First-principles data

compound, symmetry, case, method, remark, result
SnZn2AuCa, "I4mm, #107", in the CaAuZn2Ge lattice, DFT (PBEsol), -, density of states within about 0.2 eV of the Fermi energy 0.377 states/eV per atom
AlCuNiZr, "P-6m2, #187", -, DFT (PBEsol), -, incompressibility 151 GPa
KNbO2, R3m, -, DFT (PBEsol), -, incompressibility 150 GPa
hcp Al, P63/mmc, "+1.6% uniaxial strain along [0001], other dimensions held", r2SCAN meta-GGA, -, mean NN distance 2.825 Å; minimum distance from Al to its nearest neighbors 2.825 Å; longest Al–X distance (X = first-shell neighbor) 2.866 Å
Ca3SrN2F2, "R-3m, #166", -, r²SCAN+D3(BJ)-ATM, -, electron effective mass 0.44 m₀
AlGa2P2Sb, "Cm, #8", -, HSEsol, -, calculated VBM–CBM gap 1.40 eV
GaRbGeCl6, "P312, #149", -, MACE-MPA-0 (machine-learned potential), -, ΔHf -1.32 eV atom⁻¹
Al3PtNb2, "Cmmm, #65", "+2% (001) biaxial strain, out-of-plane dimension fixed", HSE06 hybrid DFT, -, density of states within about 0.2 eV of the Fermi energy 0.271 states/eV per atom; strain energy per atom 14.92 meV/atom; mean in-plane stress (negative in compression) 7.135 GPa
Cd3PbS4, "Cm, #8", "biaxial ε∥ = +1%, (100) plane", DFT (PBEsol), -, frequency of the lowest Γ-point optical mode (negative values denote imaginary frequencies) 32.88 cm⁻¹
HgZn7S6Te2, P3m1, +3% biaxial strain in the (0001) plane, PET-OMat-S+D3(BJ) (machine-learned potential), -, V/N 23.2 A^3/atom
LuC3O6H3, "R3m, #160", -, HLE16, -, calculated VBM–CBM gap 4.89 eV
Ag3Fr2Cl5, "C2/m, #12", in the Fr2Na3Cl5 lattice, HSE06 hybrid DFT, -, frequency of the lowest Γ-point optical mode (negative values denote imaginary frequencies) -46.11 cm⁻¹
SrCrF6, P312, -, r2SCAN meta-GGA, doubtful, directionally averaged hole effective mass (harmonic mean) 6.564 m₀
AuSnAs, P3m1, -, r²SCAN+SOC, -, density of states within about 0.2 eV of the Fermi energy 0.447 states/eV per atom
In2B2NSb3, P3m1, -, PET-OMAD-S (machine-learned potential), -, frequency of the lowest Γ-point optical mode (negative values denote imaginary frequencies) 29.06 cm⁻¹
Co4ZrMg, "F-43m, #216", -, HSE06 hybrid DFT, "doubtful: the run may have ended in a false, metastable or unconverged electronic or spin state", frequency of the lowest Γ-point optical mode (negative values denote imaginary frequencies) -491.3 cm⁻¹